Computed values

HSE06 hybrid DFT gives a neutral Mo interstitial in Zr4MoIn3 in P4/mmm (32-atom cell, from the pure elements) (remark: doubtful: it includes the strain energy of another functional's geometry) a defect formation energy of 2.72 eV.
r2SCAN+D3(BJ) predicts that Ca2F8Rh in C2/m has a calculated bandgap of 0.22 eV.
SevenNet-0 (machine-learned potential) predicts that a neutral Si vacancy (site 3 of 3) in Ca2Ni3ZnSi4 in P-4m2 (30-atom cell, from the pure elements) has a defect formation energy of 1.22 eV.
WC predicts that a neutral native Cd interstitial in AgCd3PS6 in Cc (44-atom cell, μi = μi(pure element)) (remark: doubtful: it includes the strain energy of another functional's geometry) has a defect formation energy of 0.64 eV.
HSE06 hybrid DFT gives a W substitutional on Ti in Mg2Pd9Ti in P4/mmm (substitution level 1/4) a density of states within about 0.4 eV of the Fermi energy of 0.565 states/eV per atom.
PBEsol+DMFT gives MnSnSr in P4/nmm a largest screened d-shell local moment in the paramagnetic phase of 4.698 μ_B and an instantaneous d-shell moment (maximum over sites) of 4.734 μ_B.
HSE06 hybrid DFT predicts that the (001) surface of Cs2PbCl2Br2 in I4/mmm (8.9 Å film) has an EA of 2.21 eV.
HSE06+D3(BJ) gives Bi3InTe6 in Cm a calculated largest energy gap near the Fermi level of 0.515 eV and a calculated energy gap between occupied and unoccupied states of 0.515 eV.
vdW-DF3-opt2 predicts that NbRuTa in Fmm2 has a calculated bandgap of 0.00 eV.
HSE06 hybrid DFT predicts that the (010) Al3AsInSb3 surface in Cm (film thickness 10.8 Å) has a VBM depth below vacuum of 5.25 eV.
optB88-vdW gives the (101) surface of Hf5AlPb2 in I4/mcm (12.3 Å film) a WF of 3.95 eV.
r2SCAN+rVV10 gives a neutral missing S atom (site 2 of 5) in CdHg3S5Zn in Cm (30-atom cell, μi = μi(pure element)) a defect formation energy of 1.66 eV.
DFT-LDA predicts that P substituting for Te (next to 1 Ca and 5 La) in CaLa4Te5 in I4/m (1 in 15) (remark: doubtful: it includes the strain energy of another functional's geometry) has an energy of substitution of -0.16 eV.
OFR2 gives RbTmO2 in R-3m a density of states within about 0.2 eV of the Fermi energy of 1.691 states/eV per atom, an average band velocity magnitude at EF of 0.331 10⁵ m/s, a spin polarisation near the Fermi level of -100 % and a maximum site-projected spin moment of 1.802 μ_B.
rev-vdW-DF2 predicts that the (111) I6PdRb2 surface in Fm-3m (film thickness 6.4 Å) has a surface energy γ of 0.15 J/m^2.
WC predicts that an Al substitutional on Zn (site 1 of 2) in MgRh4TiZn2 in P4/mmm (substitution level 1/8) (remark: doubtful: it includes the strain energy of another functional's geometry) has an energy of substitution of -1.61 eV.
r2SCAN meta-GGA gives a Sn substitutional on Mo in layered hexagonal MgMoN2 (substitution level 1/8) a unit-cell edge length a of 2.943 Å, a c of 10.52 Å, an average distance from the dopant site to its 6 nearest neighbors of 2.178 Å and a change in cell volume per atom of 2.242 %.
optB88-vdW gives a Pt substitutional on Pb in B1 PbSe (substitution level 1/16) (remark: doubtful) a cell spin magnetic moment of 0.342 μ_B and a maximum site-projected spin moment of 0.093 μ_B.
HSE06 hybrid DFT gives the (001) Al6CoRh2Ru3 surface in Immm (film thickness 6.3 Å) a density of states within about 0.2 eV of the Fermi energy of 0.328 states/eV per atom.
SOGGA predicts that Al2Au8Zn in P-1 has a density of states within about 0.4 eV of the Fermi energy of 0.249 states/eV per atom.
DFT (PBEsol) predicts that HfPdSi in Pnma has a calculated bandgap of 0.00 eV.
r2SCAN meta-GGA gives a neutral Te vacancy (site 7 of 7) in MgZn7SeTe7 in Cm (32-atom cell) an average displacement of first-nearest-neighbor atoms away from the defect site of -0.056 Å and a maximum host-atom displacement of 1.235 Å.
HSE06 hybrid DFT predicts that the (10-10) Al3IrRu2Sc3 surface in P-62m (film thickness 11.7 Å) has a calculated bandgap of 0.00 eV.
DFT (PBEsol) gives Sn substituting for Ga (site 1 of 5) in Ga5AlP3As3 in P3m1 (1 in 15) (remark: doubtful) an energy of substitution of 1.48 eV.
DFT (PBEsol) predicts that the (10-10) Co3GeHf2 surface in P63/mmc (film thickness 12.9 Å) has a WF of 4.14 eV.
HSE06 hybrid DFT gives a neutral missing S atom (site 5 of 5) in Pt2S7Sn2Te in Cm (24-atom cell, μi = μi(pure element)) a defect formation energy of 2.13 eV.
r2SCAN meta-GGA predicts that the (100) CFe2Si2Zr2 surface in C2/m (film thickness 4.0 Å) has a WF of 4.04 eV.
HSE06 hybrid DFT predicts that Ti4NbAl5 in Cm has a density of states within about 0.4 eV of the Fermi energy of 0.519 states/eV per atom.
r2SCAN+rVV10 predicts that the (010) FeSb2 surface in Pnnm (film thickness 6.4 Å) (remark: doubtful) has a WF of 4.86 eV.
PET-MAD-S 1.6 (machine-learned potential) gives Ti3N in R-3c an elastic constant C44 of 88.16 GPa, a νH of 0.298, a longitudinal sound speed in the polycrystalline material of 7.556 km/s, a shear sound speed (polycrystalline) of 4.052 km/s and a Debye temperature (elastic) of 561.9 K.
rMS-RPBEl gives GaLa2NiSi2 in Imm2 a density of states within about 0.2 eV of the Fermi energy of 0.620 states/eV per atom.
MVS predicts that a neutral missing vanadium atom in Ca2Ir3V in P63/mmc (supercell size: 36 atoms) has a density of states within about 0.4 eV of the Fermi energy of 0.621 states/eV per atom.